{"formula": "zinc blende MgSe", "xc": "DFT (PBE)", "formation enthalpy [eV/atom]": -1.26, "measured": "MgSe (phase not stated): formation enthalpy -65.2 kcal/mol (298 K)"}
{"formula": "NiSi2", "sg": "Fm-3m", "case": "at 5 GPa", "xc": "r2SCAN meta-GGA", "room-temperature resistivity [uOhm cm]": 11.2, "measured": "NiSi2 (Fm-3m) at ambient pressure: resistivity 50 μΩ cm"}
{"formula": "zinc blende CdTe", "case": "(001) in-plane biaxial strain of +2.4%", "xc": "PBEsol on HSE06 bands+SOC", "300 K electron mobility averaged over x, y and z [cm2/V·s]": 1293, "mean electron mobility in the plane of strain at 300 K [cm2/V·s]": 1283, "electron mobility perpendicular to the strained plane at 300 K [cm2/V·s]": 1313, "μh (300 K, directional average) [cm2/V·s]": 149.9, "average hole mobility in the strained plane at 300 K [cm2/V·s]": 121.1, "hole mobility perpendicular to the strained plane at 300 K [cm2/V·s]": 207.4, "measured": "unstrained CdTe (F-43m): hole mobility 100 cm²/(V s) (maximum value); unstrained CdTe (zinc blende, F-43m): electron mobility 1000 cm²/(V s) (approximate)"}
{"formula": "CuScAs2", "sg": "No. 129", "case": "cell parameters taken from YCuAs2", "xc": "DFT-LDA", "D(E) averaged from about 0.2 eV below to about 0.2 eV above EF [states/eV per atom]": 0.303}